First-principles data

* single SnSe sheet adopting the SnS crystal structure, at +4% strain along the armchair axis with the other axis held, uniform polarization reversal at fixed lattice: r2SCAN meta-GGA (remark: not checked against measurements) switching energy barrier 196.51 meV per 4-atom cell
* an SnS-type monolayer of GeS, at -4% biaxial strain, uniform polarization reversal at fixed lattice: DFT (PBEsol) (remark: not checked against measurements) switching energy barrier 32.81 meV per 4-atom cell